1. tetragonal W2RuCo (P4/mmm): r²SCAN atomic volume 13.9 A^3/atom
2. tetragonal Ag5Cu2 (I4/mmm): rMS-RPBEl atomic volume 15.6 A^3/atom